DFT results

vdW-DF2 predicts that Sb(SiMe3)3 adsorbed on bare Cu(111) (molecular adsorption, coverage 0.67 nm⁻²) has a length of the shortest adsorbate-to-surface Sb-Cu bond of 2.83 Å. r²SCAN with semicore states gives an O atom (bonded to 2 In and 1 Zn at 1.92 to 2.11 Å) in InGaZnO4 in the amorphous state (quenched sample no. 1, free of defects) (remark: such values missed their lab check; a learned potential made the glass) a ¹⁷O QCC (C_Q) of 3.34 MHz. RPBE ΔSCF on r²SCAN+rVV10 geometries predicts that a C atom (bonded to H, 2 C and Hf; one of 5 alike) of intact adsorbed HfCp(NMe2)3 on Ru(0001), with a quarter layer of O in hcp hollows (2×2) (coverage 0.99 per nm²) (remark: not checked against measurements) has a core-level C 1s binding-energy shift (relative to C bonded to H, 2 C and Hf in gaseous HfCp(NMe2)3, after adding the adsorbate-free surface's work function) of -0.28 eV. RPBE//r²SCAN+rVV10 gives the etch step (*Si)SiCl3 + Cl(g) → *Si• + SiCl4(g) (Cl• breaking the last Si-Si back bond; once the site has reacted with 2 Cl2; Ge in place of one of the site's Si neighbours) on Si(100)-(2×1) surface with every surface dimer terminated by one Cl per atom (periodic surface cell, 1.18 nm² in area) (remark: not checked against measurements; includes the strain of a crowded layer; without the halogen atom's spin-orbit coupling) an E_ads of the reactant prior to reaction (more negative = stronger binding) of -0.14 eV, a reaction energy from the separated reactants to the separated products of -5.92 eV and an energy of the adsorbed product state with respect to the separated reactants of -5.74 eV. r²SCAN with HSE06 band edges predicts that a C substitutional on Zr (CZr) in m-ZrO2 (remark: a further charge may be stable) has a highest stable defect charge state of 0.00 e and a lowest stable charge state of -2 e. r²SCAN+rVV10 predicts that the etch step (*Ge)SiH3 + H(g) → *Ge• + SiH4(g) (H• breaking the last Si-Ge back bond, from the Si side; once the site has reacted with 2 H2) on Si0.5Ge0.5(100)-(2×1), with one H on each dimer atom (at a site where one Si atom starts bonded to H at 1.48, H at 1.48, H at 1.49, Ge at 2.39 Å, 1.22 nm² cell) (remark: one random arrangement of the alloy) has a ZPE(separated products) − ZPE(separated reactants) of 0.15 eV. PBEsol ΔSCF on r²SCAN+rVV10 geometries predicts that β-Si3N4(0001) with 6.0 Cl and 6.0 NH per nm² (remark: its lab check passed, but had no case like this) has a Si 2p3/2 core ionization energy at an interior site around 5 Å deep (from the vacuum level, calibrated to one experimental peak) of 106.73 eV and a N 1s core ionization energy at an interior site around 5 Å deep (from the vacuum level, calibrated to one experimental peak) of 402.73 eV. ωB97M-V//r²SCAN+rVV10 predicts that the reaction O-H* + Si(nPr)(OMe)3 → O-Si(nPr)(OMe)2* + MeOH (Si(nPr)(OMe)3 = trimethoxy(propyl)silane) on SiOCH model surface of methylated a-SiO2 (2.8 Si-CH3/nm², 1.4 OH/nm²) (1.45 nm² of surface per supercell) (remark: not checked against measurements; one patch of a glass that a learned potential made; the slab may have a lower form) has a reaction energy to the adsorbed products, relative to the separated reactants of -1.10 eV, a reaction energy from the separated reactants to the separated products of -0.77 eV and an E_des of the gaseous product of 0.34 eV.